Q: What does ωB97X-D3(BJ) give for the transition state of the gas-phase oxidative addition Ir(MeCp) + NH3 → IrH(MeCp)(NH2) (along the triplet reaction coordinate)?
A: The N-H distance (breaking bond) is 1.40 Å, the Mayer bond order for the N-H bond being cleaved is 0.41, the distance between the Ir and N atoms of the bond being made is 2.02 Å, the Mayer bond order of the incipient Ir···N bond is 0.72, the distance between the Ir and H atoms of the bond being made is 1.69 Å and the Mayer bond order of the incipient Ir···H bond is 0.59.

Task: estimate the optB88-vdW//rev-vdW-DF2 result for the reaction Rh(C2H4)2(Cp)* + O* → Rh(cyclo[CCHCHCHCH])(C2H4)2* + OH* on Rh(111) precovered with 10.2 O per nm² (lateral cell area: 1.57 nm²) (remark: the same calculation in rev-vdW-DF2 missed its lab check on clean surfaces' barriers; it binds differently on the clean surface; the clean surface's cell may differ in width).
Answer: transition-state destabilisation relative to the clean surface, both energies referenced to the gas (positive = less stable) 0.95 eV

Q: What does binary-encounter-Bethe (BEB) theory on Hartree-Fock orbitals with an ωB97M-V threshold give for gaseous Ta(NtBu) (name: (tert-butylimido)tantalum) (remark: not checked against measurements; its ionization threshold is unsure; Hartree-Fock's electronic state may differ from DFT's)?
A: The peak total electron-impact ionisation cross-section is 18.2 Å² and the electron impact energy at maximum σ_ion is 68 eV.

Q: What does ωB97M-V//ωB97X-D3(BJ) give for gaseous MgF2 (name: magnesium difluoride) (remark: unsure, as CCSD(T) disagrees)?
A: The VIE is 13.44 eV.

Task: estimate the r2SCAN result for the (B_Si–Hᵢ) defect complex in HfSiO₄ (space group No. 141) (charge 0, C1 symmetry, local vibrational mode: the 4th highest of 4, shared by the defect's B and H, in a phonon gap) (remark: its lab check passed, but had no case like this).
Answer: harmonic vibrational frequency shift on substituting ¹⁰B for the defect's ¹¹B 15.5 1/cm

Q: What does HSE06+rVV10 on r²SCAN+rVV10 geometries give for one Ru atom on substrate-free monolayer 1H-MoSe₂ with a Mo-centred vacancy including three of its first-shell Se atoms (cut from the top face) (as adsorbed, incident from above, supercell with 77 atoms in the sheet)?
A: The highest occupied eigenvalue aligned to the electrostatic vacuum potential on the atom's side is -5.43 eV and the LUMO energy relative to the vacuum level on the atom's side is -4.59 eV.

Q: What does CCSD(T)//ωB97X-D3(BJ) give for the process e⁻ + Si(CF₃)Cl₃ → SiCl₃ + CF₃⁻ (dissociative attachment, gas phase) (remark: not checked against measurements)?
A: The thermodynamic energy threshold E_thr at 0 K is 1.91 eV.

Q: What does HSE06 on r²SCAN geometries give for the growth-type intrinsic stacking fault (I1) on (0001) in BeO (space group No. 186) (ε_∥ = +2% (biaxial, in-plane, tension positive)) (remark: not checked against measurements)?
A: The planar fault energy is 56.0 mJ/m².

Q: What does r2SCAN give for an In atom (with a share of the trapped electrons; neighbours O at 2.15, 2.29, 2.31 and 2.54 Å; nearest metal In at 2.86 Å; 3.44 Å from the defect) at interstitial H (charge -1; as a hydroxyl; nearest metals In at 2.6 Å, Zn at 2.6 Å, Ga at 3.0 Å, Ga at 3.0 Å and Ga at 3.1 Å) in low-density amorphous structure of InGaZnO₄ at 5.24 grams per cubic centimetre (remark: a learned potential made the glass; metals trap two of the electrons, and in HSE06 such forms are almost never as stable as charge +1)?
A: The additional s electron count in the atom's sphere compared with its defect-free value is 0.23.

Q: What does r2SCAN give for an O atom (bonded to 3 In; 3.04 Å from the defect) at interstitial H (charge -1; as H on metal; nearest metals Ga at 1.8 Å, In at 2.0 Å, Zn at 2.5 Å, In at 3.1 Å and Ga at 3.2 Å) in amorphous In-Ga-Zn-O (In:Ga:Zn = 2:1:1) (remark: not checked against measurements; a learned potential made the glass; usually not the lowest form at this charge; without the cell's charged background, about 0.2 eV higher per unit of positive charge; with the core hole its sign may differ)?
A: The initial-state O 1s core-level binding energy shift relative to the O average in the defect-free film is -0.24 eV and the initial-state contribution to the O 1s binding energy shift, referenced to the same atom with no defect present is -0.07 eV.

Q: What does ωB97X-D3(BJ) give for gaseous Si(NSi2H6)⁺ (singlet, cation of: (disilylamido)silicon)?
A: The ZPVE is 1.571 eV.

Q: What does ωB97M-V//ωB97X-D3(BJ) give for the gas-phase dissociative ionization e⁻ + SeO(OH) → Se(OH) + O⁺ + 2 e⁻ (remark: not checked against measurements)?
A: The thermodynamic energy threshold E_thr at 0 K is 17.82 eV.